DFT results

crystal & symmetry & case & theory & result \\
\hline
lutetium sulfide & C2/m & - & r²SCAN+D4 & average volume per atom 23.8 Å³/atom \\
chalcopyrite copper gallium telluride(110) surface & - & - & r2SCAN & γ_surf 0.37 J m⁻² \\
Zn₁₂As₇Te₂ & C2/m & - & r2SCAN & average volume per atom 22.1 Å³/atom \\
Be₂BPN₄(213) surface & I4̄ & - & PBEsol & γ_surf 3.01 J m⁻² \\
KBaSnNbO6 & F-43m & - & r2SCAN & rigidity modulus 108 GPa; elastic modulus 268 GPa \\
kyawthuite (bismuth antimonate) & - & - & DD-r²SCANH with spin-orbit coupling & difference between the lowest direct and fundamental band gaps (E_dir − E_g) in DD-r2SCANH 0.10 eV \\
KMnS2 & C2/c & - & r2SCAN & average volume per atom 26.9 Å³/atom \\
Ca2MgMn2(CN2)5 & C2/m & (51-1) surface, against: CdTe & HSE06, as a correction to r²SCAN & HSE06 ionization potential 5.07 eV; HSE06 electron affinity 0.94 eV \\